Q: What does r2SCAN-D4//ωB97X-D3(BJ) give for gaseous Ta(OMe)2 (name: dimethoxotantalum) (remark: a ground state's spin is unsure)?
A: The E_elec(S = 3/2) − E_elec(S = 1/2) is 0.05 eV.

Task: estimate the DFT-r2SCAN result for a fluorine interstitial complexed with fluorine on the oxygen site (F_i–F_O) in monoclinic ZrO2 (No. 14) (in its lowest form at each charge) (remark: the supercell may bias an open shell's anisotropy; not checked against measurements).
Answer: ∂E^f/∂ε_biax, (001) plane, tensile ε > 0, q = -1, E_F = VBM -16 meV/% and first derivative of the defect formation energy with respect to tensile strain, [100] uniaxial stress, q = -1, Fermi level pinned at the top of the valence band -5 meV/%

Task: estimate the r2SCAN+rVV10 result for Sc-doped polar orthorhombic Hf0.5Zr0.5O2 (Pca2₁) with Sc on 18.8% of cation sites and charge-compensating vacancies on 4.69% of O sites (stress-free, one quasi-random Hf13Zr13Sc6O61 cell, uniform polarization reversal through the tetragonal structure) (remark: not checked against measurements; the polar phase is strongly distorted; a more distorted form of the stress-free polar phase is lower; the tetragonal structure is distorted; the reversed state isn't stable).
Answer: barrier toward the tetragonal phase 12.1 meV per formula unit

Task: estimate the DFT-HSE06 result for carbon interstitial migration in bixbyite In2O3 (No. 206) (path: the lowest for long-range travel, charge +4) (remark: not checked against measurements).
Answer: activation barrier for hopping 1.81 eV

Task: estimate the RPBE//r2SCAN+rVV10 result for the reaction GaCl3(g) → GaCl2* + Cl* (dissociative adsorption; the two halves go to opposite ends of two neighbouring dimers) at whichever two nearby dimer atoms give the lowest path (bare Ge and bare Ge) on 2×1 reconstruction of the clean Ge(001) surface (2.56 nm² cell) (remark: r2SCAN+rVV10 missed its lab check on barriers; a higher saddle may lie on the way; a lower path may exist; other bonds change too).
Answer: E_a,rev 0.55 eV

Task: estimate the rev-vdW-DF2 result for the reaction CO2* → CO* + O* on Si-terminated CoSi2(111) precovered with 3.6 CO per nm² (1.12 nm² cell) (remark: this method missed its lab check on clean surfaces' barriers).
Answer: transition-state energy relative to the adsorbed reactant 0.83 eV, activation energy of the reverse reaction from the separately adsorbed products 0.25 eV and change in transition-state energy from the clean surface, with both energies relative to the gas -0.15 eV

Q: What does r2SCAN+rVV10 give for wurtzite GaN with 16.7% Lu on the cation sublattice ((0001) film at -2% biaxial strain, one quasi-random Ga40Lu8N48 cell) (remark: not checked against measurements)?
A: The lattice constant a is 3.200 angstrom and the unit-cell edge c is 5.310 angstrom.

Q: What does r2SCAN on HSE06 geometries give for N on Al's site in wurtzite AlN (P63mc) (charge +1, spin 1/2, about Cs symmetry, nucleus: Al with 4 N at 1.86 to 2.09 Å, 3.09 Å from the atom with the most spin, mean of 2 alike)?
A: The ²⁷Al quadrupolar coupling constant is 10.4 MHz and the N↑ − N↓ in the atom's Voronoi cell is 0.005 electrons.

Task: estimate the r2SCAN+rVV10 result for the band of the O-H stretch of hydrogen-bonded OH bonded to two Al (the higher in wavenumber of 2 such; one mode per cell) at the reacting site after the step O-H* + MoCl5 → O-MoCl4* + HCl on hydroxylated α-Al2O3(0001) surface with 15.3 bridging OH groups per nm² (1.4 nm² cell) (remark: such values missed their lab check in r2SCAN+rVV10; the product may have lower forms; rough for a hydrogen-bonded group).
Answer: anharmonic frequency (Morse estimate) 3428 1/cm

Q: What does rev-vdW-DF2//r2SCAN+rVV10 give for the reaction O-[C4H12NSi]* + MoO2Br2 → O-MoOBr2(O[C4H12NSi])* at a full inhibitor layer of bis(dimethylamino)dimethylsilane (bound by SiMe2(NMe2)2 + H* → SiC4H12N* + C2H7N; 2.1 per nm²) on amorphous SiO2 with 4.1×10¹⁴ OH/cm² (1.45 nm² cell) (remark: not checked against measurements; one patch of a glass that a learned potential made; the slab has a lower form)?
A: The E_TS − E(separated reactants) is 1.13 eV, the activation energy from the adsorbed state is 1.84 eV and the reaction energy to the adsorbed products, relative to the separated reactants is -0.10 eV.

Q: What does DFT-PBEsol give for O diffusion along the Σ13 (431)[-111] symmetric tilt grain boundary in bcc Mo (remark: the same calculation in r2SCAN missed its lab check)?
A: The E_m of interstitial O along [-111] is 0.81 eV and the E_m of interstitial O along [2-57] is 1.47 eV.

Task: estimate the r2SCAN-D4//ωB97X-D3(BJ) result for gaseous MoF5(NHtBu) (name: (tert-butylamido)pentafluoromolybdenum) (remark: not checked against measurements; the ion is at best metastable).
Answer: adiabatic IE 9.22 eV

Task: estimate the r2SCAN+rVV10 result for Gd-doped polar orthorhombic ZrO2 (Pca2₁) with Gd on 6.25% of cation sites and charge-compensating vacancies on 1.56% of O sites ((001) film at -2% biaxial strain, one quasi-random Zr30Gd2O63 cell, uniform polarization reversal through the tetragonal structure).
Answer: average relative displacement of anions and cations on polarization reversal 0.536 angstrom and average effective charge carried by an anion during switching -2.07 e

Q: What does ωB97M-V/SMD//B3LYP-D4 with 12 explicit outer waters and a learned potential's vibrations give for the aqueous conversion of [Co(HO2)(OH)(H2O)4] (octahedral, quartet, ligand bound by 1 O, protonated at O) to [Co(HO2)(OH)(H2O)3] (trigonal bipyramidal, quartet, ligand bound by 1 O, protonated at O) (balanced by liquid water; ligand, in any protonation state: peroxide) (remark: not checked against measurements; unsure by about 10 kJ/mol)?
A: The standard-state Gibbs free energy change (25 °C) is 7.0 kJ/mol.

Task: estimate the HSE06+rVV10 on r2SCAN+rVV10 geometries result for one Rh atom on free-standing monolayer 1T-PtS2 with one S vacancy in the upper face (remark: the same calculation in r2SCAN+rVV10 missed its lab check).
Answer: maximum binding energy over all sites, relative to the free atom (positive = bound) 4.56 eV, E_TS − E_free atom for penetration through the sheet -1.45 eV, relative energy of the deepest site (zero: adatom on pristine sheet) -2.06 eV and relative energy of the pass-through transition state (zero: adatom on pristine sheet) 1.05 eV

Task: estimate the PBE0-D3(BJ)//ωB97X-D3(BJ) result for the gas-phase reaction CoCp2 + SiH(NH2)3 → CoHCp + Si(NH2)3(cyclo[CHCHCHCHCH]) (second reactant: a molecular model of a hydride on nitride; surface modeled: silicon nitride) (remark: not checked against measurements; the saddle lies below the separated products; another of the model's groups binds in the highest saddle, which may lie too low).
Answer: H(TS) − H(separated reactants) at 298 K on the quartet path 78.1 kJ/mol

Q: What does r2SCAN-D4//ωB97X-D3(BJ) give for the reactant complex of the gas-phase reaction HfCp2Cl2 + SiF(OH)(OSiH3)2 → Hf(OSiF(OSiH3)2)CpCl2 + CpH (singlet; second reactant: a molecular model of a silanol beside a fluoride; surface modeled: silica) (remark: not checked against measurements)?
A: The relative enthalpy at 298 K (vs. separated reactants) is -40.6 kJ/mol.

Q: What does LAK on r2SCAN geometries give for an In atom (neighbours O at 2.03, 2.17, 2.20 and 2.27 Å; nearest metal Zn at 2.78 Å; 1.98 Å from the defect) with the most spin in its sphere at an O vacancy (charge +1; the missing O was bonded to 1 In and 2 Zn; nearest metals Zn at 1.6 Å, In at 2.0 Å, Zn at 2.5 Å, Zn at 3.3 Å and Zn at 3.4 Å) in a-InGaZnO (In:Ga:Zn = 2:1:3) (remark: not checked against measurements; a learned potential made the glass; the structure isn't a minimum in HSE06; it may ionize in a larger cell; the isotropic part lacks core polarization; this form is never the stable one in HSE06)?
A: The Fermi contact term for ¹¹⁵In is 2257 MHz, the ¹¹⁵In HFCC (smallest-magnitude principal component) is 2188 MHz, the principal hyperfine parameter A_ii of ¹¹⁵In (second largest in magnitude) is 2194 MHz and the ¹¹⁵In A-tensor principal value (largest by absolute value) is 2388 MHz.

Q: What does DFT-PBEsol give for an aluminum interstitial (Al_i) in diamond (C) (charge -1) (remark: from a small supercell, whose images affect the defect strongly)?
A: The Al self-force constant along the softest principal axis is 24.7 eV/Å², the intermediate principal on-site spring constant k_mid of aluminum is 35.1 eV/Å² and the on-site spring constant k_max of aluminum in the direction of greatest stiffness is 40.5 eV/Å².

Task: estimate the r2SCAN+rVV10 result for the reaction SiH2I2 → SiH2I* + I* at a full inhibitor layer of aniline (bound by aniline → C6H6N* + ½ H2; 4.5 per nm²), less one molecule per cell, on bare TiN(100) (1.78 nm² cell) (remark: not checked against measurements; an unconfirmed saddle).
Answer: E_TS − E(separated reactants) -0.37 eV and activation energy from the adsorbed state 0.39 eV

Q: What does r2SCAN+rVV10 give for the reaction GeH4(g) → GeH3* + H* (dissociative adsorption) at two neighbouring atoms of a step's edge (bare Si and bare Si) on otherwise H-covered Si(001)-2×1 with unrebonded SB steps (4.73 nm² cell) (remark: not checked against measurements)?
A: The reactant adsorption energy (negative if bound) is -0.22 eV and the reaction energy with the separated reactants as the zero of energy, to the product is -2.43 eV.

Task: estimate the DFT-r2SCAN result for a missing silicon atom complexed with a missing silicon atom (VSi–VSi) in 4H-SiC (No. 186) (on the hexagonal site of Si and the quasi-cubic site of Si, net spin 6 μB at charge -2 and 5 μB at charge -3, in a metastable form at charge -2 and -3) (remark: the same atoms are lower as another defect; the pair isn't bound at some charges; from an extrapolated curve; such barriers missed their lab check, and real ones can be far lower).
Answer: height of the crossing point above the initial-state minimum in the configuration coordinate diagram, electron capture at q = -2 0.01 eV

Q: What does DFT-r2SCAN give for Hf on Al's site in NiAl (Pm-3m) (remark: not checked against measurements)?
A: The formation energy relative to the most stable Hf site in the extreme Ni-rich limit, where a native defect has zero formation energy is 0.00 eV, the formation energy relative to the most stable Hf site in the extreme Al-rich limit, where a native defect has zero formation energy is 0.00 eV and the defect formation energy relative to the lowest-energy Hf site, with chemical potentials halfway between their extremes is 0.00 eV.

Task: estimate the a collision-limit estimate on r2SCAN-D4//PBE0-D3(BJ) with Lindemann falloff result for the gas-phase reaction SiCl3N(C(CH3)(NCH(CH3)2))(CH(CH3)2) → SiCl3N(C(CH3)(NCHCH3))(CH(CH3)2) + CH3 (remark: not checked against measurements).
Answer: log10 of the upper limit to the rate constant in s⁻¹ at 300 °C in 100 Pa of N2 -5.4